Computed values

Compound	Space group	Case	Functional	Remark	Result
hydroxylated monoclinic ZrO2(001), with 7.5 bridging OH per nm²	-	surface Zr atom (bonded to 6 O, and to N of the adsorbate; 1.0 Å below the adsorbate-free surface's top heavy atom) beside the adsorbed product of the step O-H* + Ta(NtBu)(NEt2)3 → O-Ta(NtBu)(NEt2)2* + HNEt2, coverage 0.93 per nm²	r2SCAN+rVV10	the product may have lower forms	distance from Zr to its nearest bonded O neighbour 2.01 angstrom; largest bond length d(Zr–O) 2.47 angstrom; Zr(surface)-N(adsorbate) bond distance 2.63 angstrom
amorphous oxide with a metal composition of In:Ga:Zn = 4:1:1	-	In atom (bonded to 6 O at 2.08 to 2.35 Å), pristine, quenched model 5	r2SCAN with semicore states	such values missed their lab check, which had only other elements; a learned potential made the glass	¹¹⁵In quadrupolar coupling constant C_Q 153 MHz
Sn_3/Ge(100)-p(2×2), clean, asymmetric dimers	-	before reaction with the surface	PBEsol	the same calculation in r2SCAN+rVV10 missed its lab check; the flat form isn't level	energy of the heaped or upright form relative to the flat-lying form 1.68 eV
Ru2Al3	I4/mmm	Ir migration by the vacancy mechanism, on Ru's site, paired with a vacancy of Ru	PBEsol on r2SCAN geometries	not checked against measurements; activation energies built on it missed their lab check	in-plane migration barrier, (001) plane 3.51 eV; upper limit on the migration energy for diffusion in all three dimensions 6.83 eV; peak energy of the highest impurity–vacancy exchange step, measured from the most strongly bound impurity–vacancy pair 3.51 eV
perovskite CaTiO3:K,Ta with 1 K_Ca and 1 Ta_Ti per 8 formula units	-	one quasi-random atomic arrangement, lattice vectors frozen at their stress-free values, symmetry P1, pseudo-cubic axes a, b, c from shortest to longest, one domain at 0 K	r2SCAN+rVV10 with PBEsol's Born charges and ε∞	this method missed its lab check; the perovskite cell's tilts and polarity may come from its cation order; the cell is polar, so this may be a frozen ferroelectric's response; r2SCAN+rVV10 overestimates undoped CaTiO3's permittivity	smallest principal static dielectric constant εs,min 89.3; intermediate principal static dielectric constant 202; largest eigenvalue of the static dielectric tensor 239
GaAlAs2 (P-4m2) doped with tellurium to 3.4×10²⁰ cm⁻³ (1.56% of the arsenic sites)	-	ordered alloy supercell, periodic charge-neutral doping, pristine r2SCAN lattice constants, SOC not included	TASK on r2SCAN geometries	not checked against measurements; the sampled k-points may miss some valleys	EF − EC (undoped host with the same number of electrons in jellium) 0.367 eV
GaF3(01-12) (5-fold-coordinated site)	-	ligand transfer F* + SiHCl(CH3)2 → H* + SiFCl(CH3)2, which hands H to a top Ga atom (originally bonded to 5 F), lateral cell area of 2.01 nm²	ωB97M-V//r2SCAN+rVV10	r2SCAN+rVV10 missed its lab check on barriers; a lower path may exist; a more strongly bound state lies off this path	max_(i<j) (Ej − Ei) along the reaction path, including desorption 0.97 eV
nitrogen loss from adsorbed CH3N (CH3N* → CH3* + N*) on the Mo/Si-terminated (110) slab of tetragonal MoSi2	-	-	harmonic transition-state theory on rev-vdW-DF2	this method missed its lab check on barriers	log10 of the forward rate coefficient in s⁻¹ at 200 °C -2.8; log10 of the forward rate coefficient in s⁻¹ at 300 °C -0.1; log10 of the forward rate coefficient in s⁻¹ at 400 °C 1.8; log10 of the reverse reaction rate per site in s⁻¹ at unit coverages and 300 °C -0.1
a-SiO2 (4.1 OH/nm²)	-	band of the bend of OH bonded to Si (mixed with the Si-O stretch of OH bonded to Si; motion of the slab's own bonds; the highest in wavenumber of 3 such; 2 modes per cell) at the reacting site before the step O-H* + O-Si(nPr)Cl2* → (O)2Si(nPr)Cl* + HCl (earlier: Si(nPr)Cl3 binds at O-H and loses Cl as HCl), lateral cell size 1.5 nm²	r2SCAN+rVV10	not checked against measurements; one small patch, and a learned potential made the glass	surface-normal component of the infrared intensity per cell 32 km/mol
bare TiN(100)	-	band of the Ti-N stretch of N bonded to Mo and five Ti (one mode per cell) at the reacting site after the step MoO2Cl2 → MoO2Cl* + Cl*, 1.2 nm² cell	rev-vdW-DF2	such values missed their lab check in r2SCAN+rVV10; the product may have lower forms	harmonic vibrational wavenumber ν̃ 448 1/cm
gaseous ZrHCl3	-	name: trichlorohydridozirconium	binary-encounter-Bethe (BEB) theory on G0W0 levels//ωB97X-D3(BJ)	not checked against measurements	electron-impact total ionization cross section (TICS) at 100 eV 14.0 Å²; electron-impact total ionization cross section (TICS) at 200 eV 10.8 Å²; electron-impact total ionization cross section (TICS) at 500 eV 6.23 Å²; electron-impact total ionization cross section (TICS) at 1000 eV 3.74 Å²
bare Al(111) slab	-	Cl atom (bonded to Mo, and to Al of the surface; one of 4 alike) of intact adsorbed MoCl5, adsorbate coverage of 0.91 per nm²	RPBE ΔSCF on r2SCAN+rVV10 geometries	not checked against measurements; may be in another magnetic state	ΔBE(Cl 2p3/2) vs. Cl bonded to H in HCl(g) (adsorbate-free surface work function Φ added) -5.37 eV
amorphous oxide with a metal composition of In:Ga:Zn = 2:1:2	-	Zn atom (bonded to 4 O at 1.90 to 2.17 Å), pristine, quenched model 7	r2SCAN with semicore states	such values missed their lab check; a learned potential made the glass	⁶⁷Zn quadrupolar coupling constant C_Q 20.7 MHz
the reaction SiH3N(CH3)2* → N(CH3)2* + SiH3* on Si-terminated NbSi2(10-12) precovered with 7.8 CH3 per nm²	-	1.53 nm² cell	rev-vdW-DF2	this method missed its lab check on clean surfaces' barriers; the surface itself rearranges; the saddle has no imaginary mode on a rigid slab; the layer rearranges into a higher form than its reference, and a lower one may exist; may include a further rebuilding of the surface	activation energy (Ea) relative to the adsorbed reactant state 1.43 eV
tantalum (Ta)	P42/mnm	Zn interstitial migration	optB86b-vdW on r2SCAN geometries	the same calculation in r2SCAN missed its lab check	highest saddle-point energy relative to the substitutional solute 3.66 eV
amorphous oxide with a metal composition of In:Ga:Zn = 2:3:1	-	O atom (bonded to 3 Ga at 1.86 to 1.89 Å), pristine, quenched model 5	r2SCAN with semicore states	such values missed their lab check; a learned potential made the glass	¹⁷O quadrupole coupling C_Q (eQV_zz/h) 4.46 MHz